Simulation summary

interstitial O at the Si-terminated CoSi<sub>2</sub>(111)/Ta-terminated WC-type TaN(0001) coincidence interface, 0.86 nm² of interface per solute atom, surface cell ratio 7:12, relative rotation 10.9°, residual TaN strain -2.2% / -2.2% by r2SCAN (remark: not checked against measurements; an idealized interface, with no sites tried inside the TaN) -> segregation energy from an interstitial site in bulk CoSi2 (negative if bound) (most stable site) -1.56 eV
interstitial B at the coincidence interface of Si-terminated CoSi2(111) with β-Si3N4(0001), most stable interstitial site, one solute atom per 0.49 nm², matched at 4:1 surface cells, rotated by 0°, Si3N4 strained by -1.2% and -1.2% by r2SCAN (remark: not checked against measurements; an idealized interface, with no sites tried inside the Si3N4) -> segregation energy from an interstitial site in bulk CoSi2 (negative if bound) -1.32 eV
interfacial hydrogen interstitial in coincidence-matched CoSi<sub>2</sub>(111)/Ti(0001) with the CoSi<sub>2</sub> slab terminated by Si, areal solute density 1/0.86 nm⁻², commensurate 7:12 surface cells, θ = 10.9°, ε(Ti) = -2.2%, -2.2% by r2SCAN (remark: not checked against measurements; an idealized interface, with no sites tried inside the Ti; the partner has distorted; the host has moments that may be an artifact; the interface was relaxed in a higher electronic state) -> segregation energy from an interstitial site in bulk CoSi2 (negative if bound) (most stable site) -1.79 eV
interstitial N at the coincidence interface of Si-terminated CoSi2(111) with N-terminated wurtzite AlN(000-1), most stable interstitial site, one solute atom per 1.10 nm², matched at 9:13 surface cells, rotated by 13.9°, AlN strained by 0.7% and 0.7% by r2SCAN (remark: not checked against measurements; an idealized interface, with no sites tried inside the AlN) -> segregation energy from an interstitial site in bulk CoSi2 (negative if bound) -2.32 eV
interstitial hydrogen at the (310)[001] Σ5 symmetric tilt grain boundary of fluorite CoSi<sub>2</sub>, A = 0.89 nm² per solute by PBEsol (remark: not checked against measurements) -> segregation energy from an interstitial site in bulk CoSi2 (negative if bound) (most stable site) -0.76 eV
interstitial H at the coincidence interface of Si-terminated CoSi2(111) with Ru(0001), one solute atom per 0.86 nm², matched at 7:13 surface cells, rotated by 5.2°, Ru strained by 2% and 2% by PBEsol (remark: not checked against measurements; an idealized interface, with no sites tried inside the Ru) -> segregation energy from an interstitial site in bulk CoSi2 (negative if bound) (most stable site) -0.89 eV